α-cristobalite SiO2(101) with 4.9 single silanols per nm², C atom (in C9H23HfN2O; bonded to 3 H and C; one of 4 alike) of the adsorbed product of the step O-Hf(NEtMe)3* + iPrOH → O-Hf(NEtMe)2(OiPr)* + HNEtMe (earlier: Hf(NEtMe)4 binds at O-H and loses NEtMe as HNEtMe), coverage 0.61 per nm²; r²SCAN ΔSCF on r²SCAN+rVV10 geometries (remark: its lab check passed, but had no case like this; the product may have lower forms); C 1s core-level binding energy (CLBE, from the surface's pre-adsorption vacuum level, aligned to one measured peak) 289.90 eV
dissociative electron capture by gaseous CCl2I2 to give CCl2I⁻ and atomic iodine; ωB97M-V//ωB97X-D3(BJ) (remark: not checked against measurements); minimum energy thermochemically required for the reaction at 0 K -0.60 eV
surface-bound CH on the Al-terminated (001) plane of theta-phase CuAl2, 1.46 nm² cell; rev-vdW-DF2 (remark: the surface itself rearranges); eΦ at an adsorbate coverage of 2.7 per nm² 4.11 eV; Δq_Bader per adsorbate (mean, negative for electron gain) at 2.7 nm⁻² -2.10 e; eΦ at an adsorbate coverage of 5.5 per nm² 4.15 eV; Δq_Bader per adsorbate (mean, negative for electron gain) at 5.5 nm⁻² -2.11 e; eΦ at an adsorbate coverage of 6.2 per nm² 4.07 eV; Δq_Bader per adsorbate (mean, negative for electron gain) at 6.2 nm⁻² -2.10 e
lone palladium atom on a free-standing one-layer 1T-TiS2 membrane with one missing S atom in the top face, at the transition state for passing through; r²SCAN+rVV10; energy required to deform the sheet 0.86 eV
B1 hafnium mononitride, r2SCAN structure; DFT (PBEsol); average carrier speed at the Fermi level 11.3 ×10⁵ m/s
Ti_ad on Si/Ti-terminated TiSi(001) (FeB prototype), ideal cut, lowest-energy termination; RPBE (remark: not checked against measurements; its lowest form is Ti on Si's site plus Si adatom; uses lower magnetic states in which it wasn't relaxed; this ideal face wouldn't be stable in equilibrium); 300 °C effective formation energy referred to the bulk crystal at stoichiometry 1.44 eV
electron-induced dipolar dissociation of gaseous NiI(NH2) into NiI⁺ and NH2⁻; CCSD(T)//ωB97X-D3(BJ) (remark: not checked against measurements; a ground state's spin is unsure); minimum energy thermochemically required for the reaction at 0 K 10.88 eV
indium(III) phosphide (InP), substitutional O impurity at the P site, charge 0, spin 1/2, about Td symmetry, nucleus: O with 4 In at 2.30 to 2.32 Å, part of the defect and with the most spin; PBEsol on HSE06 geometries; isotropic ¹⁷O HFCC -285 MHz; A_dip(¹⁷O) (A∥ = A_iso + 2A_dip) 0.00 MHz; ¹⁷O quadrupole coupling constant 0.00 MHz; N↑ − N↓ in the atom's Voronoi cell 0.092 electrons
clean AlAs(110), reaction Ga(CH3)3(g) → Ga(CH3)2* + CH3* (dissociative adsorption; Ga(CH3)2 goes to the As atom and CH3 to the Al atom) at two bonded surface atoms (bare Al and bare As), 1.36 nm² cell; rev-vdW-DF2//r²SCAN+rVV10 (remark: not checked against measurements); reaction energy relative to the separated reactants -1.47 eV
tetragonal (P42/nmc) Hf0.5Zr0.5O2 with Gd on 12.5% of the cation sites and compensating vacancies on 3.12% of the O sites, clamped to the polar phase's (001) plane at +2% biaxial strain, in its own lowest orientation, one quasi-random Hf14Zr14Gd4O62 cell; r²SCAN+rVV10 (remark: the tetragonal cell is distorted, and is tetragonal only on average); volume/cation 35.27 Å3; mean biaxial stress (tension positive) 7.8 GPa
Ru(0001), with a quarter layer of O in hcp hollows (2×2), C atom (in CH3In; bonded to 3 H and In) of reacted InMe3 (split into CH3In (on Ru) and 2 × CH3 (on Ru)), coverage 0.99 per nm²; r²SCAN ΔSCF on r²SCAN+rVV10 geometries (remark: not checked against measurements; other products may be lower); C 1s binding energy shift with respect to C bound to 3 H and one In in gaseous trimethylindium after addition of the adsorbate-free substrate's work function -0.37 eV; initial-state part of the C 1s shift (relative to C bonded to 3 H and In in gaseous InMe3, after adding the adsorbate-free surface's work function) 1.65 eV; final-state (screening) part of the C 1s shift (relative to C bonded to 3 H and In in gaseous InMe3, after adding the adsorbate-free surface's work function) -2.02 eV
low-k organosilicate glass (SiCOH) with a 2:3 CH3:Si ratio (Si27C18O45H54 supercell), reaction Si-CH3 + HCl → Si-Cl + CH4 of one molecule with one Si-CH3 bond, at one 1.85 Å bond picked as typical, with the attacked Si bonded to 3 O and 1 C, and the leaving C to 3 H and 1 Si at angles of 108°, 112° and 113° to the bond; PBE0-D3(BJ) on r²SCAN+rVV10 geometries (remark: not checked against measurements; the glass is a bond-switching model); encounter complex energy relative to the infinitely separated molecule and glass -0.38 eV
Pbcn Hf0.5Zr0.5O2 (010) slab in vacuum (6 cation layers), indexed on a 4.9 × 5.7 × 5.2 Å cell, Hf and Zr in alternate planes, with 2 H2O taken up on each face per 26 Å² cell; r²SCAN+rVV10 (remark: not checked against measurements; it may have no barrier to the lower form; only metastable); energy measured from the monoclinic (P21/c) bulk and a reservoir of free H2O at 0 K 112.5 meV per cation; ΔE above the lowest-energy configuration found for the same film 83 meV per cation
surface reaction MoCl* + H* → Mo* + HCl* on the Si-terminated Mo3Si(110) surface; harmonic transition-state theory on optB88-vdW//rev-vdW-DF2 (remark: the same calculation in rev-vdW-DF2 missed its lab check on barriers); lg(k_f/s⁻¹) at 200 °C, site-normalised, unit coverages -5.2; lg(k_f/s⁻¹) at 300 °C, site-normalised, unit coverages -1.9; lg(k_f/s⁻¹) at 400 °C, site-normalised, unit coverages 0.5; log10 of the reverse rate constant in s⁻¹ at 300 °C, per site at unit coverages 12.7
the reaction SiBr3N(CH3)2* → N(CH3)2* + SiBr3* on Si-terminated NbSi2(10-12); harmonic transition-state theory on RPBE//rev-vdW-DF2; log10 of the reverse rate constant in s⁻¹ at 300 °C, per site at unit coverages -6.5; common logarithm of the reaction probability per molecule striking the surface from the gas at 300 °C -22.3
monoclinic hafnia [P21/c, monoclinic], Ti interstitial migration, path: the lowest for long-range travel along one line, charge +4; hybrid DFT (HSE06) (remark: a rival form or path lies close; not checked against measurements); migration volume (positive if pressure raises the barrier) 7.9 Å3; strain derivative of the migration barrier for biaxial strain in the (001) plane (tensile positive) 6 meV/%; dE_m/dε (uniaxial stress ∥ [100], tensile ε > 0) -70 meV/%
aluminum at the coincidence-lattice interface between the (110) face of Mo and the (0001) face of Ru, substituting on the most open Mo site, one solute atom per 1.05 nm², matched at 15:16 surface cells, rotated by 24.7°, Ru strained by 3% and 0.9%; DFT (r2SCAN) (remark: not checked against measurements; an idealized interface, with no sites tried inside the Ru); segregation energy relative to a substitutional site in bulk Mo (negative = favorable segregation) -0.19 eV
InGaZnO4 with an amorphous structure, Ga atom (bonded to 5 O; 3.99 Å from the defect) at an O vacancy holding one H (charge -1; as H on metal; the missing O was bonded to 1 Ga and 2 Zn; nearest metals Ga at 1.7 Å, Zn at 1.9 Å, Zn at 2.1 Å, Ga at 3.2 Å and Ga at 3.6 Å); DFT (r2SCAN) (remark: such values missed their lab check; a learned potential made the glass; it may ionize in a larger cell; metals trap two of the electrons, and in HSE06 such forms are almost never as stable as charge +1); ⁷¹Ga QCC (C_Q) 22.4 MHz; electric field gradient asymmetry parameter 0.64
the aqueous reaction H2O + [SiF3(OB(OH)3)]⁻ → [B(OH)4]⁻ + SiF3(OH), undissociated molecules at 1 mol/L in pure water, no explicit solvent; LC-ωPBE-D3(BJ)/SMD//B3LYP-D4 (remark: checked against only a few measurements); Δ_rG(25 °C) 26.9 kJ/mol
substitutional Ga on an Hf site near the amorphous HfO2/amorphous InGaZn4O7 interface, 3.8 Å into the amorphous HfO2 from interface 1, at a site bonded to 7 O, Fermi level at the VBM of amorphous InGaZn4O7, against α-Ga and hcp Hf; HISS (remark: one site in one model; includes a wider rearrangement of the stack; its depth differs with its charge; a hybrid's energy for a metal is a doubtful reference; not checked against measurements); E^f (q = +1) 5.11 eV; E^f (q = -1) 9.41 eV
titanium aluminide (TiAl) [P4/mmm, tetragonal], suspended (001)-oriented film, 1.83 nm in thickness,, indices of the four-atom cell, 9 atomic layers, both faces Al-terminated; DFT (r2SCAN); optimized spacing between layers 1 and 2, counted from the top surface 1.875 angstrom; optimized spacing between layers 2 and 3, counted from the top surface 2.067 angstrom; optimized spacing between layers 3 and 4, counted from the top surface 2.027 angstrom
beta-Si3N4 [P63/m], interstitial Sn, in the lowest form on its migration path; DFT (r2SCAN) (remark: not checked against measurements); minimum principal component of the elastic dipole tensor for q = 0 (positive = expansive) 4.5 eV; P_2 (q = 0), elastic dipole tensor eigenvalue with P_1 ≤ P_2 ≤ P_3 (positive for expansion) 16.2 eV; maximum eigenvalue of the elastic dipole tensor P_ij for q = 0 (positive = expansive) 16.2 eV
bixbyite indium(III) oxide, O vacancy, charge +1, spin 1/2, about C1 symmetry, nucleus: In with 6 O at 2.12 to 2.23 Å, 6.75 Å from the atom with the most spin; r²SCAN on HSE06 geometries (remark: probably depends on the cell's size; the isotropic part lacks core polarization); indium-115 isotropic HFC constant 159 MHz; anisotropic ¹¹⁵In hyperfine interaction constant b (A∥ = a + 2b) 0.99 MHz
isolated neutral Ca–Cr atom pair, lowest electronic state found, relative to the separate atoms; scalar-relativistic r²SCAN (remark: not checked against measurements); interatomic potential energy U(r) at r = 0.5 Å 937.4 eV; interatomic potential energy U(r) at r = 0.6 Å 536.5 eV; interatomic potential energy U(r) at r = 0.7 Å 295.3 eV; interatomic potential energy U(r) at r = 0.8 Å 171.6 eV; interatomic potential energy U(r) at r = 0.9 Å 109.3 eV; interatomic potential energy U(r) at r = 1 Å 70.22 eV